P63mc ZnO containing 1.2×10²¹ cm⁻³ of Ti_Zn substitutional defects (2.78% of Zn sites), periodic charge-neutral doping, pristine r2SCAN lattice constants, SOC not included
functional: r2SCAN meta-GGA
remark: not checked against measurements
folding-corrected band slope dE/dk at the Fermi surface relative to the undoped band's: 0.96
unfolded spectral weight at the Fermi level: 91 %
Ti character of the band at the Fermi surface: 4.9 %
Fermi-surface band character from the original atom on the dopant site, before substitution: 1.2 %

Mo(cyclo[CCHCHCHCH]) adsorbed on Si-terminated hexagonal MoSi2(10-11)
functional: optB88-vdW//rev-vdW-DF2
remark: the same calculation in rev-vdW-DF2 missed its lab check
formation energy relative to Mo(s), CH₄(g) and H₂(g): 4.78 eV

sinoite (Si₂N₂O), Hᵢ-P(Si) complex, charge +1, spin 1/2, about C1 symmetry, nucleus: O with 2 Si at 1.62 Å, 2.44 Å from the atom with the most spin
functional: HSE06 hybrid DFT
remark: this charge is never the stable one
l = 1 component of the spin population in the atom's PAW sphere: 0.015 electrons

Zr_Hf in free-standing monolayer 1T-HfSe₂
functional: rev-vdW-DF2
remark: not checked against measurements
formation energy when neutral (from hcp Zr and hcp Hf): -0.07 eV

bcc Mo(211) with one adsorbed Mo atom per cell, surface cell area 146 Å²
functional: r2SCAN + Boltzmann transport
remark: this method missed its lab check
drift-momentum loss fraction 1 − p on electron scattering (specular = 0): 0.611
direction-averaged (ρ − ρ_bulk)·d per surface of a thick film: 7.01 μΩ cm nm
(ρ_film − ρ0)·t/2 for a thick film with two identical surfaces, j ∥ [11̄1̄]: 6.27 μΩ cm nm
(ρ_film − ρ0)·t/2 for a thick film with two identical surfaces, j ∥ [011̄]: 7.75 μΩ cm nm
effective diffuse-scattering area per defect: 33.3 Å²
increase in ρt over the clean surface, normalized to 1 defect per nm²: 3.82 μΩ cm nm

gaseous Zr(MeCp)Me(OMe), name: methoxo(methyl)(methylcyclopentadienyl)zirconium
functional: ωB97M-V without VV10//ωB97X-D3(BJ)
remark: not checked against measurements
isotropic static electronic polarizability: 21.4 Å³

one added water molecule (whole or as two hydroxyls) in amorphous Ga-Zn oxide (Ga:Zn = 2:1), at a site beside a void where it rests at charge 0 as two hydroxyls, with O bonded to Ga at 1.87 Å, Zn at 2.06 Å, and O bonded to Ga at 1.88 Å, Zn at 2.05 Å, Fermi level at the conduction band minimum, against water vapour
functional: HSE06 (relaxed in HSE06)
remark: a learned potential made the glass; not checked against measurements, and a related check on crystals missed; without dispersion; one site in one model
defect formation energy, q = 0: -0.75 eV

surface reaction SiF₃CH₃_ads → SiF₂CH₃_ads + F_ads on single-crystal Ru(0001)
functional: harmonic transition-state theory on optB88-vdW//rev-vdW-DF2
remark: the same calculation in rev-vdW-DF2 missed its lab check on barriers; DFT didn't follow the whole path
log10(k1/s⁻¹), forward step, T = 200 °C: 6.2
log10(k1/s⁻¹), forward step, T = 300 °C: 7.1
log10(k1/s⁻¹), forward step, T = 400 °C: 7.7
log10 kb (s⁻¹ per site, unit coverages) at 300 °C: 10.4
log10 of the reactive sticking coefficient at 300 °C: -5.1

HF adsorbed on the clean Nb(110) surface, coverage 0.81 per nm², reacted: split into F (on Nb) and H (on Nb), 1 F-H bond opened
functional: RPBE
remark: the same calculation in r2SCAN+rVV10 missed its lab check; other products may be lower
reactive adsorption energy from the gas (negative if exothermic): -2.45 eV

polar orthorhombic ZrO₂ (space group 29) with cation-site Ca at 3.12% and compensating O vacancies on 1.56% of the O sublattice, (111) film, 0% biaxial strain, one Zr₃₁CaO₆₃ SQS
functional: r2SCAN+rVV10
mean Born charge of calcium: 2.55 e
mean Born charge of zirconium: 5.34 e
mean Born charge of oxygen: -2.67 e

Hf silicate Hf-O bond cleavage by H₃PO₄ (Hf(OH)₃-OSi(OH)₃ cluster, water as solvent), pathway with the entering group first bound to the metal, at 1 M etchant with 3 more explicit waters
functional: r2SCAN-D4/SMD//B3LYP-D4
remark: this method missed its lab check; the change with temperature is unreliable; the metal has fewer neighbors than in many solids, so may react far more easily than its film; the metal may hold too few waters; ωB97M-V's barriers on metals are below measured ones; forms with a further bridge, which can be much lower, were left out
log10 of the pseudo-first-order Eyring rate constant per bond in s⁻¹ at 80 °C and 1 mol/L etchant: 4.6
log10 of the pseudo-first-order Eyring rate constant per bond in s⁻¹ at 160 °C and 1 mol/L etchant: 6.1

D022 Ni₃Ta
functional: GGA-PBEsol
remark: not checked against measurements
EPC constant λ: 0.154
transport e-ph coupling strength in the a direction, λtr,a: 0.159
transport EPC constant λtr (c axis): 0.166
logarithmically averaged phonon energy ħω_log: 19.7 meV

cleavage of the Si–Ge bond by aqueous HF₂⁻ in the SiH(OH)₂-GeH₃ cluster model of SiGe, 1 M etchant, 3 more waters treated explicitly, associative channel
functional: B3LYP-D4/C-PCM
remark: this method missed its lab check; ωB97M-V's barriers for Ge and SiGe are far above those from measured etch rates
ΔG at 25 °C from the lower to the upper of the two points defining the ωB97M-V barrier: 55.1 kJ/mol

cleavage of the Zr–O bond by aqueous OH⁻ in the Zr(OH)₃-OZr(OH)₃ cluster model of ZrO₂, hydrolysis in 1 M etchant with 3 extra explicit solvent waters
functional: LC-ωPBE-D3(BJ)/SMD//B3LYP-D4
remark: this method missed its lab check; includes the metal's uptake of water; the metal may hold too few waters; forms with a further bridge, which can be much lower, were left out
ΔG of the reactant complex vs. separated reactants (25 °C): -86.8 kJ/mol
relative Gibbs free energy of the Zr–O cleavage TS at 25 °C (separated reactants = 0): -37.1 kJ/mol
ΔG of the product complex vs. separated reactants (25 °C): -66.7 kJ/mol

tetragonal (P42/nmc) phase of Hf₀.₇₅Zr₀.₂₅O₂ doped with La on 12.5% of cation sites, with 3.12% of the O sites vacant for charge compensation, fully relaxed, single Hf₂₁Zr₇La₄O₆₂ SQS
functional: HSE06 hybrid DFT
remark: not checked against measurements; the tetragonal cell is distorted, and is tetragonal only on average; nearer to cubic than to tetragonal
average high-frequency dielectric constant ε∞: 4.45

4-layer stack of BN in Ab Ca Ac Cb stacking, stacking listed bottom to top, anions in uppercase
functional: DFT-LDA
remark: not checked against measurements
computed VBM–CBM gap: 4.18 eV

bare TiN(100), reaction Si(nPr)(OMe)3 → Si(nPr)(OMe)2* + OMe* (Si(nPr)(OMe)3 = trimethoxy(propyl)silane), 1.16 nm² cell
functional: rev-vdW-DF2//r2SCAN+rVV10
remark: r2SCAN+rVV10 missed its lab check on barriers; crowded by its periodic images
transition-state energy relative to the adsorbed state: 0.89 eV
apparent activation energy relative to the separated reactants: -1.04 eV

clean W(110) surface, MoCl5 adsorbed on a full inhibitor layer of (dimethylamino)trimethylsilane (bound by SiMe3(NMe2) → SiC5H14N* + ½ H2; 2.0 per nm²), simulation cell cross-section 1.48 nm²
functional: optB88-vdW//r2SCAN+rVV10
remark: not checked against measurements; the inhibitors move aside, over an unknown barrier
adsorption energy for molecular (undissociated) adsorption, negative if favorable: -5.38 eV

tetragonal P42/nmc HfO₂ with Y and P substituting 9.38% and 9.38% of the cations, respectively, fully relaxed, single Hf₂₆Y₃P₃O₆₄ SQS
functional: r2SCAN+rVV10
remark: not checked against measurements; the tetragonal cell is distorted, and is tetragonal only on average; the cell is held, and may deform if free
average high-frequency dielectric constant ε∞: 4.48

β-Si3N4(0001) with 6.0 NH2 and 6.0 NH per nm², F atom (bonded to Si of the surface; accepting an H bond from N) of reacted XeF2 (split into Xe (with no bond to the surface), F (with no bond to the surface) and F (on Si)), coverage 0.67 per nm²
functional: r2SCAN on r2SCAN+rVV10 geometries
remark: other products may be lower
Q_Bader of F (ground state): -0.87 e
Bader charge of F with the core hole (hole charge included): -0.05 e
ΔN_Bader of the adsorbate (core-hole state minus ground state, overestimates charge transfer): 0.17

the gas-phase ion-pair formation e⁻ + TiCp(OMe)2 → Ti(OMe)2⁺ + Cp⁻ + e⁻
functional: B2GP-PLYP-D3(BJ)//ωB97X-D3(BJ)
remark: not checked against measurements
thermochemical threshold at 0 K: 8.59 eV

SiC in P6₃mc, Sn substituting for Si at the 30° Si-core basal Shockley partial, 4H polytype, Burgers vector 1/3⟨1-100⟩, line along ⟨11-20⟩, glide plane (0001), core structure: glide set, with its core atoms paired along the line, one defect per 12.3 Å of line
functional: HSE06 on r2SCAN geometries
remark: the same calculation in r2SCAN missed its lab check in Si
defect–dislocation interaction energy, attraction counted as positive, Fermi energy 0.72 eV above the valence band edge: 0.60 eV
defect–dislocation interaction energy, attraction counted as positive, Fermi energy 2.96 eV above the valence band edge: 0.60 eV

gas-phase dissociative ionization e⁻ + MoO2Cl2(py) → MoO2Cl2⁺ + pyridine + 2 e⁻, py: pyridine
functional: ωB97M-V//ωB97X-D3(BJ)
remark: not checked against measurements
thermochemical threshold at 0 K: 12.44 eV

amorphous In-Ga-Zn oxide (In:Ga:Zn = 1:3:6), O atom (bonded to 2 Ga and 1 Zn; 2.74 Å from the defect) at an O vacancy (charge 0; the missing O was bonded to 1 Ga and 3 Zn; nearest metals Ga at 1.6 Å, Zn at 1.6 Å, Zn at 1.9 Å, Zn at 2.5 Å and Zn at 3.3 Å)
functional: r2SCAN meta-GGA
remark: such values missed their lab check; a learned potential made the glass; the sign means little, as η is near 1
nuclear quadrupole coupling constant C_Q of ¹⁷O: 4.61 MHz
quadrupolar asymmetry: 0.96

rutile TiO2 with 1 Al for Ti and 1 F for O in 8 formula units, lowest arrangement found, (110) film at 0% biaxial strain, space group Cm, the ideal rutile cell's axes a ≤ b
functional: GGA-PBEsol
remark: not checked against measurements
lattice constant a: 4.583 angstrom
length of lattice vector b: 4.583 angstrom
length of lattice vector c: 2.935 angstrom
unit-cell volume per formula unit (V/Z): 30.81 Å³
max. cell-angle deviation from 90°: 1.0 degrees

TiI₄* dissociation to TiI₃* + I* over Cl-precovered (10.3 nm⁻²), Si-terminated C54-TiSi₂(111), cell cross-section 1.36 nm^2
functional: r2SCAN+rVV10//rev-vdW-DF2
remark: the same calculation in rev-vdW-DF2 missed its lab check on clean surfaces' barriers; the layer has a lower arrangement that the search missed; the surface itself rearranges; counts from the reactant's rearranged layer; the top may be too high, as its layer is in a higher form than the reactant's; may include a further rebuilding of the surface
ETS − E(gas-phase reactant): 0.88 eV

Mo substituted at the Ni position in non-crystalline Ni₆₀Nb₄₀, site-averaged
functional: r2SCAN meta-GGA
remark: this method missed its lab check; a learned potential made the glass; only 1 site gave a value; sites were chosen for an easy hop of the host's atom
Q − Q_self for the vacancy hop, with Ni as the self-diffusing atom (barrier difference less binding): -0.09 eV

Mo2C in Pbcn, Co on C's site
functional: PBEsol on r2SCAN geometries
remark: not checked against measurements
heat of solution of cobalt (references: bulk Co, diamond-phase carbon): 4.01 eV

wurtzite BeO in P63mc, N on O's site, charge -1, no free-carrier scattering, averaged over directions
functional: PBEsol (partly with r2SCAN force constants) + T-matrix and Boltzmann transport
remark: the same calculation in r2SCAN missed its lab check on dopants that give free carriers; the defect's scattering is probably a little low; the change in the bonds probably reaches beyond the atoms calculated
lattice thermal conductivity at 300 K for a defect concentration of 1 × 10¹⁷ cm⁻³: 371 W/(m·K)
κL at 300 K with 1 × 10¹⁸ defects/cm³: 370 W/(m·K)
300 K lattice thermal conductivity at a defect density of 1E19 cm-3: 364 W/(m·K)
lattice thermal conductivity (LTC) with 1 × 10^20 defects/cm^3 at T = 300 K: 320 W/(m·K)
phononic thermal conductivity at 300 K with 1 × 10²¹ defects per cubic centimetre: 191 W/(m·K)

polar o-phase (Pca21) ZrO₂ containing uncompensated O vacancies at a site concentration of 4.69%, uniform P → −P switching, O through the cation planes via Pbcm, unstressed Zr₃₂O₆₁ cell
functional: GGA-PBEsol
remark: not checked against measurements
ferroelectric switching barrier: 101.0 meV per formula unit
energy difference between the reversed and initial states at fixed dopant positions: 2.3 meV per formula unit
ferroelectric polarization Ps along c, half of the total reversal 2P_s: 62.9 μC/cm2

Ta on W's site beside O on Se's site in free-standing monolayer 2H-WSe2
functional: HSE06 hybrid DFT
remark: such sites, shapes and spins missed their lab check
Bader (QTAIM) charge of the Ta atom, q = -1: 1.81 e
O–W bond length to the nearest neighbor (q = -1): 2.06 angstrom
Bader (QTAIM) charge of the O atom, q = -1: -1.20 e

an isolated pair of neutral Ge and Ta atoms, lowest electronic state found, relative to the separate atoms
functional: scalar-relativistic ωB97M-V
remark: not checked against measurements
interaction energy at a separation of 0.35 Å: 8111.8 eV
interaction energy at a separation of 0.4 Å: 5484.7 eV
interaction energy at a separation of 0.45 Å: 3845.2 eV
interaction energy at a separation of 0.5 Å: 2764.9 eV
interaction energy at a separation of 0.6 Å: 1468.8 eV
interaction energy at a separation of 0.7 Å: 803.4 eV